{"formula": "orthorhombic CaSnZn", "sg": "#62", "xc": "AM05", "DOS within ~0.4 eV of E_F [states/eV per atom]": 0.254}
{"formula": "orthorhombic BiSi2Ti5", "sg": "#69", "case": "lead at the silicon position, 1 out of 8", "xc": "HSE", "DOS within ~0.4 eV of E_F [states/eV per atom]": 0.654}
{"formula": "tetragonal CuGe4Ni3Y2", "sg": "#115", "xc": "GGA-PBEsol", "DOS within ~0.4 eV of E_F [states/eV per atom]": 0.454}
{"formula": "monoclinic S7SeTaW3", "sg": "#8", "xc": "optB88-vdW", "DOS within ~0.4 eV of E_F [states/eV per atom]": 0.273}
{"formula": "monoclinic Al7Cu2NiPt2", "sg": "#8", "xc": "GGA-PBEsol", "DOS within ~0.4 eV of E_F [states/eV per atom]": 0.417, "polycrystalline shear modulus in the Voigt-Reuss-Hill approximation [GPa]": 29.57, "modulus of elasticity (Hill average) [GPa]": 82.13, "Poisson's ratio (Voigt–Reuss–Hill average)": 0.389}
{"formula": "Co4NiAg3", "sg": "Cmmm", "xc": "GGA-PBEsol", "DOS within ~0.4 eV of E_F [states/eV per atom]": 1.277, "spin polarization near E_F [%]": -75.01, "highest spin magnetic moment among all atomic sites [μB]": 1.713, "E_MAE (easy axis > 0) [meV per atom]": -0.056, "uniaxial magnetocrystalline anisotropy constant K_u (positive for easy axis) [MJ/m³]": -0.697, "μ_orb of the most magnetic element [μB]": 0.110}
{"formula": "orthorhombic N6NbTi3Zr2", "sg": "#25", "xc": "GGA-PBEsol", "DOS within ~0.4 eV of E_F [states/eV per atom]": 0.411}
{"formula": "monoclinic Ag2SbSnTe4", "sg": "#10", "case": "neutral missing silver atom (site 1 of 2), supercell size: 32 atoms", "xc": "r²SCAN", "DOS within ~0.4 eV of E_F [states/eV per atom]": 0.311}